{"formula": "Bi/Ru(10-10) (single adatom)", "xc": "transition-state theory on RPBE with PBEsol's prefactor", "remark": "the same calculation in r2SCAN+rVV10 missed its lab check on barriers; the program warned about an electronic state; the slab's magnetism may be an artefact", "hop frequency per pathway in the easiest direction at 25 °C [s⁻¹]": 9.4e+07, "hop frequency per pathway in the easiest direction at 100 °C [s⁻¹]": 7.8e+08, "hop frequency per pathway in the easiest direction at 250 °C [s⁻¹]": 8.6e+09, "hop frequency per pathway in the easiest direction at 400 °C [s⁻¹]": 3.3e+10}
{"formula": "atomic Co adsorbed on Co/Si-terminated CoSi(100) precovered with 12.8 Si per nm²", "case": "1.17 nm² cell", "xc": "optB88-vdW//rev-vdW-DF2", "remark": "the same calculation in rev-vdW-DF2 missed its lab check on clean surfaces; the surface itself rearranges", "ΔE_form vs. Co(s) [eV]": -0.18, "change in adsorption energy relative to the clean surface (positive = weaker binding) [eV]": -1.26}
{"formula": "HZO", "sg": "Pc", "case": "Ga_Hf–v_O center, polar orthorhombic phase, Hf and Zr in alternate (001) planes, charge 0, spin 1/2, on the O site with 2 Hf and 1 Zr at a mean 2.11 Å, about C1 symmetry, nucleus: O with 1 Hf at 2.03 Å and 2 Zr at 2.04 to 2.13 Å, 2.75 Å from the atom with the most spin", "xc": "r2SCAN on HSE06 geometries", "remark": "this charge is never the stable one; in a test radical the isotropic part was over 25% off the all-electron value", "¹⁷O hyperfine coupling (Axx + Ayy + Azz)/3 [MHz]": -25.3, "anisotropic ¹⁷O hyperfine coupling constant b (A∥ = a + 2b) [MHz]": -3.69}
{"formula": "YAl3N4", "sg": "Cm", "case": "Bi on Y's site, an ordered alloy, with the pure elements as reservoirs", "xc": "r2SCAN with HSE06 band edges", "remark": "not checked against measurements", "energy of defect formation with the Fermi level at the gap centre [eV]": 5.47, "preferred defect charge q with the electron chemical potential at mid-gap [e]": 1}
{"formula": "breakdown of CHCO already adsorbed on iridium (100) into CH* and CO*", "xc": "harmonic transition-state theory on rev-vdW-DF2", "remark": "this method missed its lab check on barriers", "base-10 logarithm of the forward reaction rate constant in s⁻¹ at 200 °C": 8.6, "base-10 logarithm of the forward reaction rate constant in s⁻¹ at 300 °C": 9.5, "base-10 logarithm of the forward reaction rate constant in s⁻¹ at 400 °C": 10.1, "lg(k_rev/s⁻¹) at 300 °C, site-normalised, unit coverages": -2.8}
{"formula": "shorted BaTiO3-based FeCAP (P4mm phase, (001) orientation) with Pt(001) electrodes", "case": "17 cation planes thick, ending in TiO2, fcc Pt strained to fit the film, abrupt single-domain model, with Nb in place of all the outermost cations at its top interface, polarized toward the top interface, reached by spontaneous reversal from the opposite polarity", "xc": "PBEsol on r2SCAN+rVV10 geometries", "remark": "not checked against measurements; carriers spilled into the film in r2SCAN+rVV10, so barriers and fields reflect a pinned band edge, not the interface in the reference capacitor", "shift of the top interface's electron barrier from the stoichiometric interface's (with the stoichiometric capacitor polarized the opposite way) [eV]": 0.27}
{"formula": "[Ir(C3H4N2)(H2O)5]³⁺ in aqueous solution", "case": "octahedral, singlet, ligand bound by 1 ring N, protonated at ring N; ligand, in any protonation state: pyrazole", "xc": "ωB97M-V/SMD//B3LYP-D4 with no outer waters", "Wiberg bond index (WBI) for Ir–N(ligand ring)": 0.53, "lowest Ir–OH2 Wiberg bond index": 0.32, "highest Wiberg bond index (WBI) between Ir and a coordinated water molecule": 0.39}
{"formula": "V_O near the Al2O3/InP(001) interface (In-terminated InP)", "case": "0.7 Å into the amorphous Al2O3 from interface 2, the lower cation-terminated (001) face of InP against Al2O3, at a site bonded to 2 Al + 1 In, Fermi level at the VBM of InP, against O2 molecules", "xc": "HISS", "remark": "one site in one model; not checked against measurements", "formation energy (q = +1) [eV]": 4.99, "formation energy (q = 0) [eV]": 5.18}
{"formula": "cleavage of the Zn–Se bond by HF in water for the Zn(OH)(H2O)2-SeH cluster model of ZnSe", "case": "3 further explicit waters, etchant at 1 mol/L, a path on which the metal first binds the new group", "xc": "r2SCAN-D4/SMD//B3LYP-D4", "remark": "this method missed its lab check; the change with temperature is unreliable; the metal has fewer neighbors than in many solids, so may react far more easily than its film; the metal may hold too few waters; ωB97M-V's barriers on metals are below measured ones", "lg(k/s⁻¹) per bond from Eyring theory at 80 °C and c(etchant) = 1 mol/L": 3.9}
{"formula": "amorphous In-Ga-Zn oxide (In:Ga:Zn = 2:1:3)", "case": "Zn atom (bonded to 4 O; 3.24 Å from the defect) at an O vacancy holding one H (charge +1; as H on metal; the missing O was bonded to 2 In, 1 Ga and 1 Zn; nearest metals Ga at 1.7 Å, In at 2.2 Å, In at 2.5 Å, Zn at 2.5 Å and Ga at 3.2 Å)", "xc": "LAK on r2SCAN geometries", "remark": "such values missed their lab check; a learned potential made the glass; the sign means little, as η is near 1", "⁶⁷Zn quadrupole coupling constant (C_Q) [MHz]": 30.0}
{"formula": "the (110) surface of rock salt (Fm-3m) GaN", "case": "bare, lowest termination found", "xc": "r2SCAN+rVV10", "remark": "not checked against measurements", "surface energy [J m-2]": 2.36}
{"formula": "Rh(EtCp)(chd) adsorbed on Rh(111) precovered with 7.6 CO per nm²", "case": "1.57 nm² cell, chd: 1,3-cyclohexadiene", "xc": "rev-vdW-DF2", "net charge of the adsorbed species by Bader analysis [e]": 0.63, "change in work function due to adsorption [eV]": -1.91, "highest adsorbate normal-mode frequency (harmonic approximation) [cm⁻¹]": 3128}
{"formula": "amorphous In-Zn oxide (In:Zn = 1:5)", "case": "In atom (bonded to 5 O; 2.98 Å from the defect) at an O vacancy holding two H (charge +2; as one H on metal and a hydroxyl; the missing O was bonded to 4 Zn; nearest metals Zn at 1.7 Å, Zn at 2.0 Å, Zn at 2.2 Å, Zn at 2.6 Å and In at 3.1 Å)", "xc": "LAK on r2SCAN geometries", "remark": "such values missed their lab check, which had only other elements; a learned potential made the glass; includes a lasting rearrangement of the glass", "QCC C_Q for In-115 [MHz]": 170}
{"formula": "Zn solute at the Σ9 (111)/(-1-15)[1-10] asymmetric tilt GB in fcc Cu", "case": "one solute atom per 1.00 nm²", "xc": "r2SCAN meta-GGA", "remark": "this method missed its lab check", "E_seg at the most favorable segregation site, relative to a substitutional site in bulk Cu (negative if bound) [eV]": -0.12}
{"formula": "amorphous-phase AlOF", "case": "ligand transfer F* + CCl4 → Cl* + CFCl3, which hands Cl to a top Al atom (originally bonded to 4 F and 2 O), 1.39 nm² cell", "xc": "transition-state theory on HSE06-D3(BJ)//r2SCAN+rVV10", "remark": "r2SCAN+rVV10 missed its lab check on barriers; a higher saddle may lie on the way; one site of one small amorphous model; the starting site has a lower form", "base-10 logarithm of the forward rate per unoccupied site in s⁻¹, from the gas at 1 Torr, 150 °C": -8.7, "base-10 logarithm of the forward rate per unoccupied site in s⁻¹, from the gas at 1 Torr, 250 °C": -6.7, "base-10 logarithm of the forward rate per unoccupied site in s⁻¹, from the gas at 1 Torr, 350 °C": -5.4, "log10 of the kinetic constant in s⁻¹ for the adsorbed molecule passing over the barrier at 150 °C": -3.7, "log10 of the kinetic constant in s⁻¹ for the adsorbed molecule passing over the barrier at 250 °C": -0.6, "log10 of the kinetic constant in s⁻¹ for the adsorbed molecule passing over the barrier at 350 °C": 1.5}
{"formula": "gaseous AsHEt", "case": "name: ethylhydridoarsenic", "xc": "G0W0@ωB97X-D3(BJ)//ωB97X-D3(BJ)", "remark": "not checked against measurements", "binding energy of occupied level 13 counted down from the HOMO, degenerate levels counted once [eV]": 24.5}
{"formula": "bilayer of boron phosphide on WSSe (Se-W-S from the bottom) sliding from AbA Ba to AbA Cb stacking", "case": "sites lettered from the bottom, anions in capitals, strained to a common lattice", "xc": "rev-vdW-DF2", "remark": "not checked against measurements", "lattice constant a [angstrom]": 3.221, "Δ(V_vac,top − V_vac,bottom) [mV]": 158.3, "reversible 2D polarisation P⊥ (half the absolute change in perpendicular dipole moment per unit area) [pC/m]": 0.701}
{"formula": "alpha-quartz SiO2", "sg": "P3221", "case": "P on Si's site next to P on Si's site, net spin 1 μB at charge -1 and 0 μB at charge -2, in a metastable form at charge -1", "xc": "DD-r2SCAN", "remark": "one charge is never the lowest (negative U); one vibration describes it poorly; other motions may carry the capture; such barriers missed their lab check, and real ones can be far lower", "non-radiative electron-capture barrier by Marcus theory, starting from charge state -1 [eV]": 0.18}
{"formula": "[WO(C2O4)3]2- in aqueous media", "case": "pentagonal bipyramidal, singlet, ligand bound by 6 carboxyl O; ligand, in any protonation state: oxalate", "xc": "B3LYP-D4/C-PCM with no outer waters", "highest harmonic frequency [cm⁻¹]": 1804}
{"formula": "CH3OH adsorbed on Mo(110) precovered with 1.1 PhMe per nm²", "case": "1.75 nm² cell", "xc": "r2SCAN+rVV10//rev-vdW-DF2", "remark": "the same calculation in rev-vdW-DF2 missed its lab check on clean surfaces", "energy of adsorption (negative = exothermic) [eV]": -0.85}
{"formula": "InAl3P4", "sg": "P-43m", "case": "Gd_Al, an ordered alloy", "xc": "HSE06 hybrid DFT", "only stable charge state [e]": 0.00}
{"formula": "Ga dangling bond (backed by three N) with added NH2 near the interface of Al2O3 on Al0.25Ga0.75N(0001)", "case": "0.8 Å into the Al0.25Ga0.75N from interface 1, the Ga face, (0001), of Al0.25Ga0.75N against Al2O3", "xc": "r2SCAN meta-GGA", "remark": "one site in one model; the site was built around H, so may be tight; a lower structure may be missing; the passivant also bonds to other atoms; its depth differs with its charge; not checked against measurements", "binding energy of NH2 at the defect relative to a free NH2 radical (positive if bound), same charge 0 before and after [eV]": 3.20, "NH2-radical binding energy, positive if bound, Fermi level at the gap center of Al0.25Ga0.75N [eV]": 2.34, "NH2 binding energy (positive = bound), free-radical reference, Fermi level at the bottom of the Al0.25Ga0.75N conduction band [eV]": 3.12}
{"formula": "IGZO", "sg": "P2/m", "case": "Hf_In–F_i center, with its cations ordered, on the In site with 6 O neighbours at a mean 2.19 Å, net spin 1 μB at charge +1 and 0 μB at charge 0, in a metastable form at charge +1", "xc": "DD-r2SCAN", "total mass-weighted distortion ΔQ (+1/0) [amu^½ Å]": 7.10, "largest atom displacement on changing charge state, +1/0 [angstrom]": 0.60}
{"formula": "a regular Ga-O bond near the interface of Al2O3 on GaN(0001)", "case": "0.1 Å into the amorphous Al2O3 from interface 1, the Ga face, (0001), of GaN against Al2O3, total charge 0, reaction: among the atoms of Ga-O + HF, a step that breaks Ga-O, Al-F, O-H and Al-F and forms Ga-F, O-H, O-Al and O-Al", "xc": "r2SCAN+rVV10", "remark": "one path at one site in one model; a more direct path may be much lower; not checked against measurements", "TS energy referenced to the separated reactants, neutral site and gas-phase HF [eV]": 0.72}
{"formula": "bare Ni(111)", "case": "ordered monolayer of the phosphonic acid C7H9O3P (R-PO(OH)2 → RPO3H* + ½ H2, R = benzyl)", "xc": "optB88-vdW on rev-vdW-DF2 geometries", "remark": "this kind of calculation missed its lab check", "most favourable monolayer density in terms of energy per molecule (of 3.21, 3.85 and 4.81) [molecules/nm²]": 3.21}
{"formula": "a shorted capacitor of wurtzite ZnO (0001) between Co(0001) electrodes", "case": "8 cation planes thick, hcp Co strained to fit the film, abrupt single-domain model", "xc": "r2SCAN+rVV10", "remark": "not checked against measurements; an electrode reconstructed; carriers spilled into the film in r2SCAN+rVV10, so barriers and fields reflect a pinned band edge, not the interface", "P⊥(mid-film)/P⊥(bulk) [%]": 103}
{"formula": "O vacancy near the SiO2/Si0.75Ge0.25(110) interface, with Si0.75Ge0.25 strained to Si", "case": "3.4 Å into the amorphous SiO2 from interface 2, at a site bonded to 2 Si", "xc": "HSE06 hybrid DFT", "remark": "one site in one model; one charge is only metastable; the carrier is trapped on other atoms nearby; its rebonding leaves an atom further out short of a bond; this method missed its lab check; includes rebonding", "mass-weighted distortion ΔQ (+1/0) [amu^½ Å]": 14.6}
{"formula": "clean (0001) surface of Co", "case": "reaction SiH2* → SiH* + H* (further dissociation; following SiH4 → SiH3* + H* and then SiH3* → SiH2* + H*; the grafted Si is bonded to three Co of the surface), 0.84 nm² cell", "xc": "r2SCAN+rVV10", "remark": "not checked against measurements", "activation energy [eV]": 0.03, "reverse barrier height Eb,rev [eV]": 0.23}
{"formula": "NbSi2", "sg": "P6222", "case": "C40 structure, in tension along [0001], other stresses relaxed", "xc": "r2SCAN meta-GGA", "elastic strain energy per atom under a tensile strain of 1% [meV atom⁻¹]": 1.9, "elastic strain energy per atom under a tensile strain of 2.5% [meV atom⁻¹]": 11.4, "elastic strain energy per atom under a tensile strain of 5% [meV atom⁻¹]": 42.1, "elastic strain energy per atom under a tensile strain of 7.5% [meV atom⁻¹]": 87.5, "elastic strain energy per atom under a tensile strain of 10% [meV atom⁻¹]": 143.9, "elastic strain energy per atom under a tensile strain of 12.5% [meV atom⁻¹]": 209.4}
{"formula": "ditantalum silicide", "sg": "I4/mcm", "case": "unsupported Ø 0.98 nm nanowire with [001] axial orientation, made, 24 atoms per repeat, as Ta16Si8", "xc": "PBEsol on rescaled r2SCAN geometries", "remark": "this method missed its lab check on elements' work functions; partly reconstructed from the ideal cut", "work function Φ [eV]": 3.94}
{"formula": "Cu substituting for Al at the Σ5 (210)[001] symmetric tilt grain boundary in CsCl-type NiAl", "case": "one solute atom per 0.73 nm²", "xc": "DFT (PBEsol)", "remark": "not checked against measurements", "Rice-Wang change in work of separation per solute atom, solute left in its as-cleaved position (negative if embrittling) [eV]": 0.35}
{"formula": "reaction 3/2 [RhCl(CO)2]2(g) + 11/6 Si3H8(g) → Rh3Si4(s) + 3/2 SiCl2(g) + 6 CO(g) + 22/3 H2(g)", "xc": "r2SCAN+rVV10//rev-vdW-DF2", "remark": "this method missed its lab check, putting depositions too far uphill", "ΔEel for the reaction [eV]": -0.66}